Simulation summary

beta-Zn3(PO4)2 (P21/c); r²SCAN; volumetric mass density 4.23 g/cm^3; energy relative to competing phases 9 meV per atom; cohesive energy Ec 4.73 eV atom⁻¹ [observed: Zn3(PO4)2 (monoclinic, C2/c): density 3.83 g/cm³]